{"formula": "PdPtCu2", "sg": "P4/mmm", "xc": "r²SCAN", "energy of formation [eV/atom]": -0.1}
{"formula": "Sc6Zn2Ga", "sg": "Immm", "xc": "r²SCAN", "energy of formation [eV/atom]": -0.3}
{"formula": "Cs3CeU2S6", "sg": "C2/m", "xc": "r2SCAN+rVV10", "energy of formation [eV/atom]": -1.9}
{"formula": "DyAgGe", "sg": "P-62m", "xc": "r²SCAN", "energy of formation [eV/atom]": -0.7}
{"formula": "C6H15BrN3NaO3", "sg": "P31c", "xc": "r2SCAN+rVV10", "energy of formation [eV/atom]": -0.5}
{"formula": "Ba2CaGa2O6", "sg": "I4/mmm", "xc": "r²SCAN", "energy of formation [eV/atom]": -2.6}
{"formula": "C7H5MgNO5", "sg": "P2_1/c", "xc": "r2SCAN+rVV10", "energy of formation [eV/atom]": -0.8}
{"formula": "La4Ru2In", "sg": "P1", "xc": "r²SCAN", "energy of formation [eV/atom]": -0.4}
{"formula": "Li3ErSc2Se6", "sg": "C2/m", "xc": "r²SCAN", "energy of formation [eV/atom]": -1.9}
{"formula": "EuHgSn", "sg": "P6_3mc", "xc": "r²SCAN", "energy of formation [eV/atom]": -0.7}
{"formula": "Ho3Ni6Si2", "sg": "Im-3m", "xc": "r²SCAN", "energy of formation [eV/atom]": -0.7}
{"formula": "La2GeSi2", "sg": "Cmcm", "xc": "r²SCAN", "energy of formation [eV/atom]": -0.8}
{"formula": "AcPd4H6", "sg": "P1", "xc": "r²SCAN", "energy of formation [eV/atom]": -0.4}
{"formula": "Mg2In5Ga2", "sg": "P-1", "xc": "r²SCAN", "energy of formation [eV/atom]": 0.0}
{"formula": "CaLa3Al2", "sg": "Pmc2_1", "xc": "r²SCAN", "energy of formation [eV/atom]": -0.3}
{"formula": "TlBa2RuO6", "sg": "C2/m", "xc": "r²SCAN", "energy of formation [eV/atom]": -1.9}
{"formula": "BaCa2RhIn", "sg": "P4/mmm", "xc": "r²SCAN", "energy of formation [eV/atom]": -0.4}
{"formula": "ZnIn2Ga", "sg": "R3m", "xc": "r²SCAN", "energy of formation [eV/atom]": 0.1}
{"formula": "Sr3CaSe4", "sg": "P4/mmm", "xc": "r2SCAN+rVV10", "energy of formation [eV/atom]": -2.4}
{"formula": "Zr4CuSi4", "sg": "C2/m", "xc": "r²SCAN", "energy of formation [eV/atom]": -0.9}
{"formula": "Ta3Nb4Mn", "sg": "P4/mmm", "xc": "r²SCAN", "energy of formation [eV/atom]": 0.0}
{"formula": "RhPtCuAl", "sg": "F-43m", "xc": "r²SCAN", "energy of formation [eV/atom]": -0.7}
{"formula": "PdIn3", "sg": "Pnma", "xc": "r²SCAN", "energy of formation [eV/atom]": -0.3}
{"formula": "CrTi4Se8", "sg": "C2/m", "xc": "r²SCAN", "energy of formation [eV/atom]": -1.3}
{"formula": "C7H7N3O3", "sg": "Pmn2_1", "xc": "r2SCAN+rVV10", "energy of formation [eV/atom]": -0.1}
{"formula": "Ta2PtGa3", "sg": "P6_3/mmc", "xc": "r²SCAN", "energy of formation [eV/atom]": -0.4}
{"formula": "SrAl2Sn2", "sg": "I4/mmm", "xc": "r²SCAN", "energy of formation [eV/atom]": -0.3}
{"formula": "V2O3F3", "sg": "C2", "xc": "r2SCAN+U", "energy of formation [eV/atom]": -2.6}
{"formula": "CaRuIrGe2", "sg": "I-4m2", "xc": "r²SCAN", "energy of formation [eV/atom]": -0.7}
{"formula": "CaSnSe2", "sg": "R-3m", "xc": "r2SCAN+rVV10", "energy of formation [eV/atom]": -1.3}
{"formula": "CrHP2O7·7H2O", "sg": "P-1", "xc": "r2SCAN+U+rVV10", "energy of formation [eV/atom]": -1.5}
{"formula": "CoAuS2", "sg": "P6_3/mmc", "xc": "r²SCAN", "energy of formation [eV/atom]": -0.4}